Ti-Ga-Al compound Ti<sub>9</sub>Ga<sub>2</sub>Al (space group No. 123); DFT (r2SCAN); states at the Fermi level per eV per atom of its element (Ti 3d) 0.99; states at the Fermi level per eV per atom of its element (Ga 4s) 0.013; states at the Fermi level per eV per atom of its element (Ga 4p) 0.18; states at the Fermi level per eV per atom of its element (Al 3p) 0.16
Ni-Cu-Zn compound Ni<sub>6</sub>CuZn<sub>2</sub> (space group No. 12); DFT (r2SCAN); volume 11.0 Å³ per atom
Na2ZnTiO4 (space group I-4); r²SCAN + SOC; r2SCAN gap with the coupling 4.03 eV
Fe2MnGa (space group I4/mmm); DFT (r2SCAN); volume 13.1 Å³ per atom
La-Cu-Al compound La<sub>3</sub>CuAl (space group No. 12); DFT (r2SCAN); volume 28.2 Å³ per atom
Ag<sub>3</sub>GeO<sub>4</sub> (space group No. 218); DFT (r2SCAN); permittivity at 633 nm (ε1) 3.5; permittivity at 633 nm (ε2) 2.4
CrPS<sub>3</sub> (space group No. 62); hybrid DFT (HSE06); computed least direct gap 1.38 eV
Ca2Rh2Zn (space group Immm); DFT (r2SCAN); shear modulus 30.4 GPa; Young's modulus 81.2 GPa; Poisson ratio 0.33; density 5.82 g/cm³; hydrostatic bulk modulus 79.2 GPa; universal anisotropy index 0.84
K<sub>2</sub>AcRhO<sub>5</sub> (potassium actinium rhodium oxide) (space group No. 71); hybrid DFT (HSE06); computed band gap 0.00 eV
YPt<sub>2</sub>O<sub>6</sub> (yttrium platinum oxide) (space group No. 162); DFT (r2SCAN); states at Fermi level with spin-orbit coupling 0.82 per eV per atom; cohesive energy with spin-orbit coupling 5.01 eV/atom
Fe<sub>2</sub>CoZnN (iron cobalt zinc nitride) (space group No. 123); DFT (r2SCAN); states at the Fermi level 0.54 per eV per atom
Y-Mg-Zn compound YMgZn<sub>3</sub> (space group No. 63); DFT (r2SCAN) (remark: metallic, and in good metals electrons carry most of the heat); bulk over shear modulus 2.08; longitudinal sound speed 4.48 km/s; transverse sound speed 2.43 km/s; mean sound speed 2.71 km/s; Debye temperature 300 K; minimum lattice thermal conductivity 0.72 W/(m K)
Ir4Zn2SnGe (space group P4/mmm); DFT (r2SCAN); permittivity at 633 nm (ε1) -0.30; permittivity at 633 nm (ε2) 13
AlZnCu<sub>2</sub>Pt<sub>2</sub>Ti<sub>2</sub> (space group No. 115); DFT (r2SCAN); interband ε2 (3 eV) 11; interband ε2 (5 eV) 10
ScAsO<sub>3</sub> (space group No. 15); hybrid DFT (HSE06); computed least direct gap 5.04 eV; computed band gap with spin-orbit coupling 5.04 eV
Cu-Ga compound CuGa<sub>8</sub> (space group No. 139); DFT (r2SCAN); mean Bader charge (Cu) -0.10 e; mean Bader charge (Ga) 0.01 e
Rb<sub>3</sub>PtO<sub>2</sub> (rubidium platinum oxide) (space group No. 58); r²SCAN+rVV10 shifted to the HSE06 gap; refractive index at 589 nm (along a) 1.87; refractive index at 589 nm (along b) 1.95; refractive index at 589 nm (along c) 1.86
Na<sub>2</sub>C<sub>2</sub>O<sub>4</sub>N<sub>8</sub>·3H<sub>2</sub>O (space group No. 5); DFT (r2SCAN); elastic constant (C11) 49.3 GPa; elastic constant (C12) 22.2 GPa; elastic constant (C13) 18.4 GPa; elastic constant (C22) 65.1 GPa; elastic constant (C23) 12.5 GPa; elastic constant (C33) 24.8 GPa
Pd-Cu-Au compound Pd<sub>3</sub>Cu<sub>4</sub>Au (space group No. 123); DFT (r2SCAN); states at the Fermi level per eV per atom of its element (Pd 4d) 0.20; states at the Fermi level per eV per atom of its element (Cu 3d) 0.14; states at the Fermi level per eV per atom of its element (Au 5d) 0.052
FrUSbO6 (space group Imma); DFT (r2SCAN); nearest neighbours (Sb–O) 1.96 Å; nearest neighbours (U–O) 2.05 Å; nearest neighbours (Fr–O) 3.26 Å
CaLaIr<sub>4</sub>Si<sub>4</sub> (calcium lanthanum iridium silicide) (space group No. 123); DFT (r2SCAN) (remark: metallic, and in good metals electrons carry most of the heat); bulk over shear modulus 1.49; longitudinal sound speed 5.33 km/s; transverse sound speed 3.17 km/s; mean sound speed 3.51 km/s; Debye temperature 405 K; minimum lattice thermal conductivity 0.98 W/(m K)
Sc-Ag-Au-Ga compound Sc<sub>4</sub>AgAu<sub>2</sub>Ga (space group No. 166); DFT (r2SCAN); unscreened plasma energy of free electrons 4.62 eV; least unscreened plasma energy over polarisations 4.45 eV; lowest plasmon 12.30 eV; sunlight absorbed by an opaque piece 47 %; daylight through a 10 nm film 39 %; width of hyperbolic range 0.00 eV
CuAgAu4Zn2 (space group R-3m); DFT (r2SCAN); wavelength (dip in reflectance) 440 nm; reflectance (dip in reflectance) 47 %
Ca<sub>2</sub>PbCl<sub>6</sub> (calcium lead chloride) (space group No. 162); r²SCAN+rVV10; volume 28.7 Å³ per atom